First-principles data

Compound	Theory	Remark	Thermochemical threshold energy at 0 K [eV]
gas-phase electron-impact dissociative ionization GaCl(NH₃) + e⁻ → Cl⁺ + Ga(NH₃) + 2e⁻	r2SCAN-D4//ωB97X-D3(BJ)	not checked against measurements	17.83